Computed values

r2SCAN on HSE06 geometries gives Mo replacing In in bixbyite In2O3 (charge +1, spin 1, on the In site with 6 O at a mean 2.19 Å, about C2 symmetry, nucleus: In with 6 O at 2.13 to 2.26 Å, 3.38 Å from the atom with the most spin, mean of 2 alike) (remark: the isotropic part lacks core polarization) an isotropic part of the ¹¹⁵In hyperfine interaction of 137 MHz and an anisotropic ¹¹⁵In hyperfine interaction constant b (A∥ = a + 2b) of 2.15 MHz.